amorphous oxide with a metal composition of In:Ga:Zn = 10:1:1, O atom (bonded to 3 In; to 4 In without the defect; 3.69 Å from the defect) at an O vacancy (charge +2; the missing O was bonded to 3 In and 1 Zn; nearest metals In at 2.0 Å, Zn at 2.2 Å, In at 2.2 Å, In at 2.9 Å and Zn at 3.1 Å) | HSE06 on r2SCAN geometries (remark: such values missed their lab check; a learned potential made the glass; includes a lasting rearrangement of the glass) | quadrupole coupling C_Q of ¹⁷O 4.27 MHz
amorphous oxide with a metal composition of In:Ga:Zn = 2:3:1, In atom (bonded to 6 O at 2.07 to 2.36 Å) (the lower in coupling of 2 such), quenched structure 6, no defects | LAK on r2SCAN geometries (remark: such values missed their lab check, which had only other elements; a learned potential made the glass) | quadrupole coupling C_Q of ¹¹⁵In -234 MHz
hexagonal VN [P-6m2], vacancy-assisted Ir migration, occupying the V lattice site, associated with a missing V atom | optB86b-vdW on r2SCAN geometries (remark: not checked against measurements; activation energies built on it missed their lab check) | migration barrier (along [001]) 3.06 eV | upper bound on the migration barrier (in all three dimensions) 3.25 eV | top of the highest hop in which the guest moves (above the lowest guest-vacancy pair) 0.83 eV
polar orthorhombic (Pca21) ZrO2 with Sc on 6.25% of the cation sites and W on 3.12% of the cation sites, stress-free, one quasi-random Zr29Sc2WO64 cell, uniform polarization reversal through the tetragonal structure | DFT-PBEsol (remark: not checked against measurements) | switching barrier 37.1 meV per formula unit | energy of the reversed state relative to the start, with the dopants left in place -1.0 meV per formula unit | spontaneous polarization (half the charge switched along c) 53.9 μC/cm²